DFT-r2SCAN run on Sc3Pd2Zn4 (space group C2/m) finished: reflectance (λ = 450 nm) = 48 %, reflectance (λ = 550 nm) = 52 %, reflectance (λ = 633 nm) = 51 %, reflectance (λ = 650 nm) = 52 %
DFT-r2SCAN run on tetragonal ScFeRu2C (space group P4/mmm, #123) finished: reflectance (λ = 450 nm) = 48 %, reflectance (λ = 550 nm) = 53 %, reflectance (λ = 633 nm) = 51 %, reflectance (λ = 650 nm) = 52 %